First-principles data

compound  space group  theory  result
Ga5Zn3Sr2  Ibam, No. 72  DFT (r2SCAN)  elastic constant (C11) 105 GPa; elastic constant (C12) 45.2 GPa; elastic constant (C13) 44.1 GPa; elastic constant (C22) 99.6 GPa; elastic constant (C23) 27.5 GPa; elastic constant (C33) 99.6 GPa
NiBiCaO5  P2_1/c, No. 14  r2SCAN+U  field gradient Vzz (Ca) -4.21 ×10²¹ V/m²; field gradient's asymmetry (Ca) 0.94; quadrupole coupling size (Ca) 4.15 MHz; highest NQR line (Ca) 0.804 MHz; field gradient Vzz (Bi) 22.9 ×10²¹ V/m²; field gradient's asymmetry (Bi) 0.83
CuTbS2  P2_1/c, No. 14  DFT (r2SCAN)  elastic constant (C11) 124 GPa; elastic constant (C12) 60.0 GPa; elastic constant (C13) 60.4 GPa; elastic constant (C22) 180 GPa; elastic constant (C23) 57.7 GPa; elastic constant (C33) 141 GPa
CoFe7  Pmmm, No. 47  DFT (r2SCAN)  log moment slope with log volume 0.57; hydrostatic bulk modulus 177 GPa
La6Ge2Te3S  C2/m, No. 12  r2SCAN+rVV10  bulk modulus 63 GPa
Mo2CrRbO8  P-3m1, No. 164  r2SCAN+U  largest spin moment within a sphere 2.37 μB
Mg2Ca2Ba  P4/mbm, No. 127  DFT (r2SCAN)  field gradient Vzz (Ba) 7.24 ×10²¹ V/m²; field gradient's asymmetry (Ba) 0.00; quadrupole coupling size (Ba) 41.3 MHz; highest NQR line (Ba) 20.7 MHz; field gradient Vzz (Ca) 1.39 ×10²¹ V/m²; field gradient's asymmetry (Ca) 0.89
BiSbF8  P2_1/m, No. 11  r2SCAN+rVV10  mean electron mass 0.87 electron masses
CdYCsTe3  Cmcm, No. 63  r2SCAN+rVV10  field gradient Vzz (Cd) -5.03 ×10²¹ V/m²; field gradient's asymmetry (Cd) 0.41
SnZnBa2N  P2_1/m, No. 11  r2SCAN+rVV10  net moment 0.07 μB per atom
Cu2TeS  R3m  DFT (r2SCAN)  permittivity at 633 nm (ε1) -5.8; permittivity at 633 nm (ε2) 2.6
CrInF6  R-3, No. 148  r2SCAN+U  quadrupole coupling size (Cr) 1.02 MHz; highest NQR line (Cr) 0.512 MHz; field gradient Vzz (F) 12.3 ×10²¹ V/m²; field gradient's asymmetry (F) 0.29
GaSrBa2  P4/mmm, No. 123  DFT (r2SCAN)  mean Bader charge (Ba) 0.90 e; mean Bader charge (Sr) -0.17 e; mean Bader charge (Ga) -1.63 e
Pr2Cu2Cd  C2/m  DFT (r2SCAN)  permittivity at 633 nm (ε1) -7.5; permittivity at 633 nm (ε2) 13
CmRhIr  Imma, No. 74  DFT (r2SCAN)  interband ε2 (3 eV) 16; interband ε2 (5 eV) 9.3
Cu3Pt2Ni3  Pmmm, No. 47  DFT (r2SCAN)  shear modulus 75.0 GPa; Young's modulus 200 GPa; Poisson ratio 0.34; density 12.9 g/cm³; hydrostatic bulk modulus 204 GPa; universal anisotropy index 1.1
Ru6Nb3Ta  P2_1/m, No. 11  DFT (r2SCAN)  electrons per atom (filled shells, Ta 5d) 3.7; band centre from the Fermi level (filled shells, Ta 5d) -3.56 eV; electrons per atom (filled shells, Nb 4d) 4.0; band centre from the Fermi level (filled shells, Nb 4d) -3.07 eV; electrons per atom (filled shells, Ru 4d) 7.3; band centre from the Fermi level (filled shells, Ru 4d) -2.93 eV
C3H3CsN2O3S  P2_1/c, No. 14  r2SCAN+rVV10  elastic constant (C11) 39.9 GPa; elastic constant (C12) 12.0 GPa; elastic constant (C13) 20.9 GPa; elastic constant (C22) 28.9 GPa; elastic constant (C23) 12.0 GPa; elastic constant (C33) 25.7 GPa
Ga2CaP2  P6_3/mmc, No. 194  r2SCAN shifted to the HSE06 gap  theoretical onset above band gap 1.06 eV; onset of direct absorption at 10 per μm 2.69 eV; direct absorption at 589 nm 2.4 per μm; efficiency of an ideal solar cell 0.5 μm thick by direct absorption 8.5 %
Sr2CuSbP  Cmc21  r2SCAN+rVV10  plasma frequency 2.61 eV; rms Fermi velocity 4.34 ×10⁵ m/s; resistivity times mean free path 35.3 ×10⁻¹⁶ Ω m²; lowest plasma frequency 0.42 eV; highest plasma frequency 4.02 eV; resistivity times mean free path along best axis 16.7 ×10⁻¹⁶ Ω m²
Ga2Pt2YLa  P-3m1, No. 164  DFT (r2SCAN)  bulk modulus 101 GPa
RuSrPF  P4/nmm, No. 129  DFT (r2SCAN)  electrons per atom (filled shells, Ru 4d) 7.6; band centre from the Fermi level (filled shells, Ru 4d) -2.69 eV; electrons per atom (filled shells, P 3p) 3.7; band centre from the Fermi level (filled shells, P 3p) -4.07 eV; electrons per atom (filled shells, F 2p) 5.8; band centre from the Fermi level (filled shells, F 2p) -6.47 eV
Ga2Mg3Y  Immm, No. 71  DFT (r2SCAN)  colour CIELAB (L*) 83; colour CIELAB (a*) -2; colour CIELAB (b*) 1; colour CIELAB (C*) 2
PdHgKCl6  C2, No. 5  hybrid DFT (HSE06)  theoretical least direct gap 2.12 eV